- the reaction MoOBr2* → MoBr2* + O* on Mo/Si-terminated tetragonal MoSi2(110): rev-vdW-DF2 (remark: this method puts whole depositions too far uphill) reaction energy with each species adsorbed separately 0.35 eV
- (111) face of bare palladium, ordered monolayer of the phosphonic acid C12H27O3P (R-PO(OH)2 → RPO3H* + ½ H2, R = dodecyl): optB88-vdW on rev-vdW-DF2 geometries (remark: this kind of calculation missed its lab check; r2SCAN+rVV10's magnetism here may be an artefact; at one density or more, without spin, though the layer may be magnetic) energetically most favorable coverage on a per-molecule basis (out of 3.81, 4.36 and 5.09) 3.81 molecules/nm²
- β-ZrF4(100) with one added ZrF4 unit, reaction Zr* + 4 F* + 3 Si(CH3)3(OCH3)(g) → ZrF(OCH3)3(g) + 3 SiF(CH3)3(g) at the added Zr atom (originally bonded to 6 F), simulation cell with a 1.54 nm² cross-section parallel to the surface: r²SCAN+rVV10 (remark: this method missed its lab check on which materials etch) overall reaction energy, normalised to the number of atoms removed 1.75 eV
- Si(100)-(2×1), with one Br on each dimer atom, one impact of a neutral 25 eV Kr atom, incident along the normal, on a line that passes 0.93 Å from Br 2.1 Å above the top and 0.70 Å from Si at the top, slab at 0 K: r²SCAN molecular dynamics (remark: not checked against measurements; one trajectory, not a mean) kinetic energy of the reflected krypton atom 1.67 eV, E_f/E_i of the scattered Kr 6.7 %, angle between the outgoing direction of the reflected Kr and the surface normal 13 degrees, angle between the incident and final velocities of the scattered Kr 167 degrees
- wurtzite AlN with Ca on 8.33% of the cation sites and Zr on 8.33% of the cation sites, (0001) film at -2% biaxial strain, one quasi-random Al40Ca4Zr4N48 cell, uniform polarization reversal through the layered hexagonal structure: DFT (LDA) (remark: not checked against measurements) polarization switching barrier 474.8 meV per formula unit, energy offset of the reversed-polarization state from the starting state, without dopant migration 17.4 meV per formula unit, ferroelectric polarization P_s along c, half of the total reversal 2P_s 134.2 μC/cm²
- amorphous In-Ga-Zn oxide (In:Ga:Zn = 4:1:1), O atom (bonded to 2 In, 1 Ga and 1 Zn; 3.49 Å from the defect) at an O vacancy (charge 0; the missing O was bonded to 2 In, 1 Ga and 1 Zn; nearest metals Zn at 1.7 Å, Ga at 2.0 Å, In at 2.4 Å, In at 2.6 Å and Ga at 3.2 Å): DFT-r2SCAN (remark: not checked against measurements; a learned potential made the glass; with the core hole its sign may differ) initial-state ΔBE(O 1s) vs. the O mean in the defect-free film 0.63 eV, initial-state O 1s core-level binding energy shift relative to the same atom in the defect-free structure 0.08 eV
- fluorinated (-111) surface of monoclinic HfO2 with 18.3 F atoms per nm², surface Hf atom (bonded to 4 F and 4 O; 2.2 Å below the adsorbate-free surface's top heavy atom) beside intact adsorbed BuSH, surface coverage 0.76 nm⁻²: PBEsol ΔSCF on r²SCAN+rVV10 geometries (remark: its lab check passed, but had no case like this; the surface is metastable, as it has a lower form; its calibration, in a metal, may not carry over; a bond of the surface opens; less sure for a transition metal in a compound) Hf 4f7/2 BE (vs. E_vac of the adsorbate-free surface, one-point calibration to experiment) 24.20 eV
- an adatom of Au on free-standing monolayer WS2 (2H) under 2% biaxial tension: DFT-HSE06 (remark: not checked against measurements) E^f[D^0] with fcc Au as the Au reservoir 2.53 eV
- tungsten silicide WSi2 (I4/mmm), vacancy-mediated migration of iron, W-site substitutional–vacancy pair, vacancy also on the W site: PBEsol on r²SCAN geometries (remark: not checked against measurements; may not be converged with the cell's size) E_b(solute–vacancy), with E_b > 0 for attraction 0.14 eV
- the reaction Ru(dmpd)2* → Ru(CH3C(CH2)CHC(CH2)CH2)(dmpd)* + H* on Ru(10-15) precovered with 11.8 H per nm², 1.69 nm² cell, dmpd: 2,4-dimethylpentadienyl: harmonic transition-state theory on r²SCAN+rVV10//rev-vdW-DF2 (remark: the same calculation in rev-vdW-DF2 missed its lab check on clean surfaces' barriers; may be too fast, as any rise to the separated fragments isn't counted) log10 γ (reaction probability per gas-phase collision with the surface, no blocking by the layer, 300 °C) 0.0
- hydroxylated α-cristobalite SiO2(101) (4.9 OH/nm², single silanols), etch step (*NH)Si(CH3)3 + HF(g) → *NH2 + SiF(CH3)3(g) (HF breaking the last Si-N back bond), computational cell spanning 1.63 nm² in the surface plane: transition-state theory on HSE06-D3(BJ)//r²SCAN+rVV10 with a CCSD(T) cluster correction (remark: r2SCAN+rVV10 missed its lab check on barriers; a higher saddle may lie on the way; the saddle covers only a later part of the step) log10 of the forward rate per vacant site (s⁻¹) from the gas at a reactant partial pressure of 1 Torr and 25 °C 1.7, log10 of the forward rate per vacant site (s⁻¹) from the gas at a reactant partial pressure of 1 Torr and 250 °C 1.6, log10 of the forward rate per vacant site (s⁻¹) from the gas at a reactant partial pressure of 1 Torr and 600 °C 1.5
- reaction AlI3* + NiCl2* → AlClI3* + NiCl* on the Al-terminated NiAl(100) surface: r²SCAN+rVV10//rev-vdW-DF2 (remark: the same calculation in rev-vdW-DF2 missed its lab check; close to its periodic image, so may depend on the cell's size; further bonds break past the saddle) E_act vs. separately adsorbed reactants 0.47 eV
- a (001) superlattice of perovskite BaTiO3 and BaZrO3, 2 and 2 cation planes in turn, stress-free: DFT-PBEsol (remark: not checked against measurements) total energy minus the combined energy of 0.5 BaTiO3 and 0.5 BaZrO3, each in the perovskite structure 32.4 meV per formula unit
- amorphous mixed oxide of indium, gallium and zinc in the atomic proportions 2:1:3, O atom (bonded to 1 In and 3 Zn; 2.81 Å from the defect) at an O vacancy holding two H (charge +2; as one H on metal and a hydroxyl; the missing O was bonded to 3 In and 1 Zn; nearest metals In at 2.0 Å, Zn at 2.3 Å, In at 2.4 Å, In at 2.8 Å and Zn at 2.8 Å): HSE06 on r²SCAN geometries (remark: such values missed their lab check; a learned potential made the glass; the sign means little, as η is near 1) electric quadrupole coupling constant C_Q of the O-17 nucleus 3.19 MHz
- tantalum boride TaB2 (P6/mmm), vacancy-mediated migration of sodium, Ta-site substitutional–vacancy pair, vacancy also on the Ta site: PBEsol on r²SCAN geometries (remark: not checked against measurements; a structure wasn't relaxed in its final electronic state; activation energies built on it missed their lab check) migration barrier within the (001) plane 6.90 eV, E_m (3D), upper bound 9.10 eV, energy of the highest solute–vacancy exchange transition state above the lowest-energy solute–vacancy pair 3.41 eV
- Cl-terminated Si0.5Ge0.5(100)-(2×1) surface with one Cl per dimer atom, etch step Cl2(g) → Cl (held as an anion, near the surface but with no covalent bond to it) + Cl (on the site's own Ge and its neighbour Si), with the surface's Ge-Si (the named bond) parted (the first reaction of Cl2 near the Ge-Si dimer bond of (*Si)2(*SiCl)GeCl), near the site: one Si atom starts bonded to Cl at 2.04, Ge at 2.38, Ge at 2.39, Ge at 2.46 Å, 1.22 nm² cell: r²SCAN+rVV10 (remark: one random arrangement of the alloy) Cl···Cl separation in the transition state, a bond that is broken 2.11 Å, lower bound on the imaginary frequency of the transition state 78 cm⁻¹